## clean (110) facet of W, MoCl5 adsorbed on a full inhibitor layer of butylsilane (bound by SiH3(nBu) → SiC4H11* + ½ H2; 4.7 per nm²), 1.48 nm² cell
transition-state theory on optB88-vdW//r2SCAN+rVV10 results
remark: not checked against measurements; the adsorbed precursor is ionized, so this holds only at about one per cell; with estimated vibrations
k_B T² d ln k_des/dT for molecular desorption at 400 °C: 1.22 eV
log10 k_des (k_des in s⁻¹) for desorption of the intact molecule at 250 °C: 5.1
log10 k_des (k_des in s⁻¹) for desorption of the intact molecule at 400 °C: 7.7
log10 k_des (k_des in s⁻¹) for desorption of the intact molecule at 550 °C: 9.4